First-principles data

When the band of the C-C stretch of CH3 bonded to C (mixed with the symmetric N-C stretch of CH2 bonded to C and N; rock of CH3 bonded to C; the higher in wavenumber of 2 such; 5 modes per cell) at the reacting site after the step O-H* + Hf(NEt2)4 → O-Hf(NEt2)3* + HNEt2 on OH-terminated α-cristobalite SiO2(101) with 4.9 single Si-OH groups per nm² (A_cell = 1.6 nm²) is calculated with r2SCAN+rVV10 (remark: not checked against measurements; the product may have lower forms), the infrared intensity (per cell, field normal to the surface) is 230 km/mol.
When the band of the Si-O stretch of O bonded to Mo and Si (mixed with the Mo-O stretch of O bonded to Mo and Si; motion of the slab's own bonds; one mode per cell) at the reacting site after the step O-H* + MoO2Cl2 → O-MoO2Cl* + HCl on Si(111), with one OH on each top Si atom (1.2 nm² cell) is calculated with DFT-PBEsol (remark: not checked against measurements; an idealized termination; the product may have lower forms), the infrared intensity (per cell, field normal to the surface) is 2.9 km/mol.